Computed values

Q: What does PBEsol give for a neutral Co-on-Ni antisite defect (site 3 of 3) in Ni$_{5}$CoFe$_{2}$ [Pbam] (32-atom supercell, referenced to the pure elements)?
A: The defect formation energy is 0.10 eV.

Task: estimate the HSE06 result for BiSnPd$_{2}$In [C2/m].
Answer: calculated electronic band gap 0.00 eV